Task: estimate the r2SCAN with HSE06 band edges result for interstitial N in Al5C3N (space group P63mc) (remark: further charges may be stable).
Answer: number of unpaired electrons in the 0 charge state 1 and number of unpaired electrons in the -1 charge state 0.00